Calculated properties

When intermetallic Ag2InGa4 (C2/m, monoclinic) is calculated with vdW-DF3-opt1, the density of states within about 0.2 eV of the Fermi level is 0.330 states/eV per atom.
We ran r²SCAN+rVV10 on the tin copper oxide Sn2CuO3 (P21/m, monoclinic) and found that its net magnetic moment is 0.06 μB/atom.
When Co4P6N12O (I-43m, cubic) is calculated with PBEsol (remark: not the ground state), the calculated band gap is 0.20 eV.
When Xe (Im-3m, cubic) is calculated with r2SCAN, the calculated smallest direct gap is 6.942 eV. Measurements on Xe (solid, Fm-3m) find a band gap of 9.33 eV.